DFT (r2SCAN) gives Sr₂MnRh₃Ge₄ in P-4m2 a field gradient Vzz (Sr) of 1.77 ×10²¹ V/m², a field gradient's asymmetry (Sr) of 0.26, a quadrupole coupling size (Sr) of 13.1 MHz, a highest NQR line (Sr) of 2.17 MHz, a field gradient Vzz (Mn) of 3.39 ×10²¹ V/m² and a field gradient's asymmetry (Mn) of 0.00.

DFT (r2SCAN) gives SrTe2F11 in Ibam a field gradient Vzz (Sr) of 3.65 ×10²¹ V/m², a field gradient's asymmetry (Sr) of 0.54, a quadrupole coupling size (Sr) of 26.9 MHz, a highest NQR line (Sr) of 4.37 MHz, a field gradient Vzz (Te) of -27.0 ×10²¹ V/m² and a field gradient's asymmetry (Te) of 0.06.

r2SCAN+U predicts that CoGaF₅ in C2/c has a field gradient Vzz (Co) of 6.86 ×10²¹ V/m², a field gradient's asymmetry (Co) of 0.85, a quadrupole coupling size (Co) of 69.7 MHz, a highest NQR line (Co) of 13.8 MHz, a field gradient Vzz (Ga) of 5.53 ×10²¹ V/m² and a field gradient's asymmetry (Ga) of 0.39.

DFT (r2SCAN) predicts that PdAgZn₄ in Cmmm has a field gradient Vzz (Pd) of -1.41 ×10²¹ V/m², a field gradient's asymmetry (Pd) of 0.14, a quadrupole coupling size (Pd) of 22.5 MHz, a highest NQR line (Pd) of 6.71 MHz, a field gradient Vzz (Ag) of -0.69 ×10²¹ V/m² and a field gradient's asymmetry (Ag) of 0.24.

r2SCAN+rVV10 predicts that W₃MoTe₂Se₄S₂ in P3m1 has a field gradient Vzz (Mo) of -9.40 ×10²¹ V/m², a field gradient's asymmetry (Mo) of 0.00, a quadrupole coupling size (Mo) of 5.00 MHz and a highest NQR line (Mo) of 1.50 MHz.

DFT (r2SCAN) predicts that Mn₂PdZn₉ in C2/m has a field gradient Vzz (Mn) of -1.37 ×10²¹ V/m², a field gradient's asymmetry (Mn) of 0.74, a quadrupole coupling size (Mn) of 10.9 MHz, a highest NQR line (Mn) of 3.02 MHz, a field gradient Vzz (Pd) of 3.90 ×10²¹ V/m² and a field gradient's asymmetry (Pd) of 0.85.

r2SCAN+rVV10 predicts that MgPSeS₂ in C2/m has a field gradient Vzz (Mg) of -0.22 ×10²¹ V/m², a field gradient's asymmetry (Mg) of 0.19, a quadrupole coupling size (Mg) of 1.08 MHz, a highest NQR line (Mg) of 0.322 MHz, a field gradient Vzz (P) of -0.47 ×10²¹ V/m² and a field gradient's asymmetry (P) of 0.55.

DFT (r2SCAN) gives SrMg₂ZnGe in I4mm a field gradient Vzz (Sr) of 3.24 ×10²¹ V/m², a field gradient's asymmetry (Sr) of 0.00, a quadrupole coupling size (Sr) of 23.9 MHz, a highest NQR line (Sr) of 3.98 MHz, a field gradient Vzz (Mg) of 0.78 ×10²¹ V/m² and a field gradient's asymmetry (Mg) of 0.63.

DFT (r2SCAN) predicts that SrIrAl₄ in Cmcm has a field gradient Vzz (Sr) of 4.73 ×10²¹ V/m², a field gradient's asymmetry (Sr) of 0.06, a quadrupole coupling size (Sr) of 34.9 MHz and a highest NQR line (Sr) of 5.81 MHz.

DFT (r2SCAN) gives Li2Ta2Ir2GaAl in P-4m2 a field gradient Vzz (Li) of 0.00 ×10²¹ V/m², a field gradient Vzz (Ga) of 0.21 ×10²¹ V/m², a field gradient's asymmetry (Ga) of 0.00, a quadrupole coupling size (Ga) of 0.852 MHz, a highest NQR line (Ga) of 0.426 MHz and a field gradient Vzz (Al) of -0.062 ×10²¹ V/m².

r2SCAN+rVV10 predicts that La8Sb4AsTe3 in R-3m has a field gradient Vzz (As) of -1.05 ×10²¹ V/m², a field gradient's asymmetry (As) of 0.00, a quadrupole coupling size (As) of 7.90 MHz, a highest NQR line (As) of 3.95 MHz, a field gradient Vzz (Te) of -2.02 ×10²¹ V/m² and a field gradient's asymmetry (Te) of 0.47.

DFT (r2SCAN) gives RbSr₄(BO₃)₃ in Ama2 a field gradient Vzz (Rb) of -4.63 ×10²¹ V/m², a field gradient's asymmetry (Rb) of 0.61, a quadrupole coupling size (Rb) of 14.9 MHz and a highest NQR line (Rb) of 7.92 MHz.

DFT (r2SCAN) predicts that Cs₂Cd₃ScF₁₂ in R-3m has a field gradient Vzz (Sc) of 1.24 ×10²¹ V/m², a field gradient's asymmetry (Sc) of 0.00, a quadrupole coupling size (Sc) of 6.58 MHz and a highest NQR line (Sc) of 1.41 MHz.

DFT (r2SCAN) gives Na₃CmV₂O₈ in P2₁/c a field gradient Vzz (V) of -0.81 ×10²¹ V/m², a field gradient's asymmetry (V) of 0.79, a quadrupole coupling size (V) of 1.02 MHz and a highest NQR line (V) of 0.205 MHz.

r2SCAN+U predicts that K₂NaUCl₆ in P2₁/c has a field gradient Vzz (K) of -0.81 ×10²¹ V/m², a field gradient's asymmetry (K) of 0.79, a quadrupole coupling size (K) of 1.19 MHz, a highest NQR line (K) of 0.652 MHz, a field gradient Vzz (Na) of 0.11 ×10²¹ V/m² and a field gradient's asymmetry (Na) of 0.59.

DFT (r2SCAN) predicts that ScFePd6 in P4/mmm has a field gradient Vzz (Sc) of -0.01 ×10²¹ V/m², a field gradient Vzz (Fe) of -0.44 ×10²¹ V/m² and a field gradient's asymmetry (Fe) of 0.00.

r2SCAN+rVV10 gives RbKH₂Br₄ in I422 a field gradient Vzz (Rb) of 1.19 ×10²¹ V/m², a field gradient's asymmetry (Rb) of 0.00, a quadrupole coupling size (Rb) of 3.86 MHz, a highest NQR line (Rb) of 1.93 MHz, a field gradient Vzz (K) of 0.46 ×10²¹ V/m² and a field gradient's asymmetry (K) of 0.00.

r2SCAN+rVV10 gives AlSn₄S₆ in Cc a field gradient Vzz (Al) of 1.08 ×10²¹ V/m², a field gradient's asymmetry (Al) of 0.45, a quadrupole coupling size (Al) of 3.81 MHz and a highest NQR line (Al) of 1.10 MHz.

DFT (r2SCAN) gives Na₄ScIn₃S₈ in R-3m a field gradient Vzz (Sc) of 0.32 ×10²¹ V/m², a field gradient's asymmetry (Sc) of 0.00, a quadrupole coupling size (Sc) of 1.70 MHz, a highest NQR line (Sc) of 0.365 MHz, a field gradient Vzz (In) of -1.21 ×10²¹ V/m² and a field gradient's asymmetry (In) of 0.43.

r2SCAN+rVV10 predicts that K2ScNpSe4 in P2/m has a field gradient Vzz (Sc) of 0.75 ×10²¹ V/m², a field gradient's asymmetry (Sc) of 0.61, a quadrupole coupling size (Sc) of 3.97 MHz and a highest NQR line (Sc) of 0.817 MHz.

r2SCAN+rVV10 gives LiMnIn4Se8 in R3m a field gradient Vzz (Li) of 0.01 ×10²¹ V/m², a field gradient Vzz (Mn) of 0.50 ×10²¹ V/m², a field gradient's asymmetry (Mn) of 0.00, a quadrupole coupling size (Mn) of 3.98 MHz and a highest NQR line (Mn) of 1.19 MHz.

r2SCAN+U gives GeV₃O₉ in Cc a field gradient Vzz (Ge) of 2.41 ×10²¹ V/m², a field gradient's asymmetry (Ge) of 0.31, a quadrupole coupling size (Ge) of 11.4 MHz and a highest NQR line (Ge) of 1.89 MHz.

DFT (r2SCAN) predicts that V3CoNi12 in P4/mmm has a field gradient Vzz (Co) of -3.91 ×10²¹ V/m², a field gradient's asymmetry (Co) of 0.00, a quadrupole coupling size (Co) of 39.7 MHz and a highest NQR line (Co) of 8.52 MHz.

DFT (r2SCAN) gives Cu₃GaSe₄ in I-42m a field gradient Vzz (Ga) of -0.24 ×10²¹ V/m², a field gradient's asymmetry (Ga) of 0.00, a quadrupole coupling size (Ga) of 0.984 MHz, a highest NQR line (Ga) of 0.492 MHz, a field gradient Vzz (Se) of 11.1 ×10²¹ V/m² and a field gradient's asymmetry (Se) of 0.14.